DFT results

We ran r²SCAN+SOC on SnPb3 in P3m1 and found that its average v_F is 4.292 10⁵ m/s. We ran r²SCAN+rVV10 on rhombohedral InZnScO4 in #160 and found that its mean atomic volume is 13 Å³/atom. When Mg3H4O5 in P-3m1 is calculated with PBE+D3(BJ), the mean atomic volume is 8 Å³/atom. We ran PBEsol on hexagonal TaSi in #194 and found that its density of states within about 0.2 eV of the Fermi energy is 0.809 states/eV per atom.